Calculated properties

formula, symmetry, case, functional, remark, result
Zr3Se2Te4, #164, -0.75% biaxial strain parallel to (0001), rVV10, -, D(E) averaged from about 0.2 eV below to about 0.2 eV above EF 0.314 states/eV per atom; strain energy Es 0.858 meV per atom; average in-plane stress (tensile positive) -0.593 GPa
Nb7Sn, #139, "ε_biax = +2.4% in the (110) plane, all other strains zero", DFT-LDA, -, D(E) averaged from about 0.2 eV below to about 0.2 eV above EF 1.272 states/eV per atom
Pt4NiHg, #123, lattice parameters set to Pt4NiZn values, GGA-PBEsol, -, D(E) averaged from about 0.2 eV below to about 0.2 eV above EF 0.959 states/eV per atom; near-EF spin polarization -5.71 %; maximum spin magnetic moment on a single atom 0.589 μB; orbital magnetic moment of the most magnetic element 0.005 μB
Ni2Ge, P-62m, -2% biaxial strain in the (0001) plane, GGA-PBEsol, -, D(E) averaged from about 0.2 eV below to about 0.2 eV above EF 0.357 states/eV per atom; strain energy Es 5.336 meV per atom; average in-plane stress (tensile positive) -3.159 GPa
Pb2ZnSnTe4, #123, -, SOGGA, -, D(E) averaged from about 0.2 eV below to about 0.2 eV above EF 0.229 states/eV per atom
Pb2TaO4, I4/mmm, on the lattice of Ba2TaO4, r²SCAN, -, D(E) averaged from about 0.2 eV below to about 0.2 eV above EF 0.417 states/eV per atom
V2CO, #194, shear strain of +3.6% between the [0001] and [1-100] directions, GGA-PBEsol, -, D(E) averaged from about 0.2 eV below to about 0.2 eV above EF 0.621 states/eV per atom; strain energy Es 3.536 meV per atom; shearing stress (τ) 3.392 GPa
A15 Ta3Au, Pm-3n, +1.2% uniaxial strain along [110], TASK, -, D(E) averaged from about 0.2 eV below to about 0.2 eV above EF 1.200 states/eV per atom
Fe2C, #140, -, GGA-PBEsol, -, D(E) averaged from about 0.2 eV below to about 0.2 eV above EF 0.914 states/eV per atom; near-EF spin polarization -30.15 %; maximum spin magnetic moment on a single atom 1.636 μB; magneto-crystalline anisotropy energy per atom (positive values indicate an easy axis) -0.010 meV per atom; MAE per unit volume (positive for easy-axis anisotropy) -0.194 MJ/m³; orbital magnetic moment of the most magnetic element 0.026 μB
Pd5PbAs, #123, -2.4% biaxial strain parallel to (001), DFT-LDA, doubtful, D(E) averaged from about 0.2 eV below to about 0.2 eV above EF 0.336 states/eV per atom; strain energy Es 12.86 meV per atom
CuTi4Al5, #123, shear strain of +2.25% between the [001] and [110] directions, HSE, -, D(E) averaged from about 0.2 eV below to about 0.2 eV above EF 0.484 states/eV per atom; strain energy Es 2.988 meV per atom; shearing stress (τ) 2.752 GPa
Mg2HfBiO6, #146, -1.2% biaxial strain parallel to (0001), r²SCAN, -, D(E) averaged from about 0.2 eV below to about 0.2 eV above EF 0.482 states/eV per atom; strain energy Es 3.611 meV per atom; average in-plane stress (tensile positive) -3.854 GPa
cubic perovskite BaNiO3, -, lattice parameters set to SrNiO3 values, GGA-PBEsol, -, D(E) averaged from about 0.2 eV below to about 0.2 eV above EF 0.961 states/eV per atom; maximum spin magnetic moment on a single atom 0.611 μB
InP3N4, #8, -, r2SCAN-L, -, D(E) averaged from about 0.2 eV below to about 0.2 eV above EF 0.096 states/eV per atom
LuCoGa5, #123, -1.6% uniaxial deformation along [110], r²SCAN, -, D(E) averaged from about 0.2 eV below to about 0.2 eV above EF 0.252 states/eV per atom; strain energy Es 1.890 meV per atom; σ_uniaxial (tensile > 0) -2.318 GPa
Ti3Mo, Cmcm, -, DFT-LDA, "doubtful: the average over energy may be far from the value at the Fermi level itself, and can even change the other way", D(E) averaged from about 0.2 eV below to about 0.2 eV above EF 1.466 states/eV per atom
Sr2IrPt3Tl4, P-4m2, -, vdW-DF-C09, -, D(E) averaged from about 0.2 eV below to about 0.2 eV above EF 0.445 states/eV per atom
MoTiCSi, #160, P = 1.5 GPa, TPSS, -, D(E) averaged from about 0.2 eV below to about 0.2 eV above EF 0.764 states/eV per atom; average Fermi velocity 3.441 10⁵ m/s
GeS, Imma, at 1.5 GPa, rev-vdW-DF2, -, D(E) averaged from about 0.2 eV below to about 0.2 eV above EF 0.067 states/eV per atom
LuAu2, #191, "+3.6% strain along the [0001] axis, no transverse cell relaxation", WC, -, D(E) averaged from about 0.2 eV below to about 0.2 eV above EF 0.594 states/eV per atom; average Fermi velocity 6.035 10⁵ m/s; σ_uniaxial (tensile > 0) 4.098 GPa
FeCl2F6, #148, P = 6 GPa, r2SCAN+D3(BJ), -, D(E) averaged from about 0.2 eV below to about 0.2 eV above EF 0.549 states/eV per atom; near-EF spin polarization 99.97 %; maximum spin magnetic moment on a single atom 2.428 μB
CaRuCuSi2, #119, -, GGA-PBEsol, -, D(E) averaged from about 0.2 eV below to about 0.2 eV above EF 0.549 states/eV per atom; G_VRH 61.65 GPa; E_VRH 157.7 GPa; elastic modulus C11 182.8 GPa; elastic modulus C12 74.70 GPa; elastic modulus C13 91.59 GPa
Ti2Nb2CN, #156, -, MS2, -, D(E) averaged from about 0.2 eV below to about 0.2 eV above EF 0.675 states/eV per atom
U3Si2C2, I4/mmm, -, GGA-PBEsol, -, D(E) averaged from about 0.2 eV below to about 0.2 eV above EF 1.564 states/eV per atom; near-EF spin polarization 55.47 %